Computed values

Compound, Space group, System, Method, Ionization potential [eV]
tetragonal Cs₂SCl₄Br₂ (100), I4/mmm, 11.1-Å-thick slab, DFT (PBEsol), 6.44